Calculated properties

DFT (r2SCAN) gives MnGa2Se2S2 (C2) an average QTAIM charge of Mn of 1.19 e, an average QTAIM charge of Ga of 1.20 e, an average QTAIM charge of Se of -0.82 e and an average QTAIM charge of S of -0.98 e.

DFT (r2SCAN) gives Sr3Ce2PaN6 (C2/m) an average QTAIM charge of Sr of 1.43 e, an average QTAIM charge of Ce of 1.93 e, an average QTAIM charge of Pa of 2.47 e and an average QTAIM charge of N of -1.77 e.